Q: What does DFT (LDA) give for Ge4S3Te (space group R3m)?
A: The formation energy is -0.1 eV per atom.

Q: What does DFT (PBEsol) give for Zn3SnSe4 (space group I-42m)?
A: The mean electron effective mass is 0.36 electron masses.